We ran rev-vdW-DF2 on ordered SnSe0.875S0.125 in Cm and found that its formation energy from the elements is -0.49 eV/atom.
We ran LDA on MoReS4 in Cm (remark: doubtful: it includes the strain energy of another functional's geometry) and found that its formation energy from the elements is -0.80 eV/atom.